Simulation summary

Crystal, System, Theory, Remark, Result
cyclo[C(CHCH2)CHCHCHCHCH] adsorbed on Ru(0001), -, r²SCAN+rVV10//rev-vdW-DF2, the same calculation in rev-vdW-DF2 missed its lab check, adsorption energy (negative if bound) -4.32 eV; formation energy (against CH4(g) and H2(g)) 5.81 eV
interstitial O in amorphous In-Ga-Zn-O with an In:Ga:Zn atomic ratio of 5:1:3, "at a site where it rests at charge 0 as a peroxide ion, with O bonded to Ga at 2.03 Å, Zn at 2.14 Å, In at 2.37 Å, and O bonded to Zn at 2.13 Å, Zn at 2.21 Å, In at 2.31 Å", DFT-r2SCAN, "a learned potential made the glass; not checked against measurements, and a related check on crystals missed; one site in one model", transition level above valence band (0/-2) 0.60 eV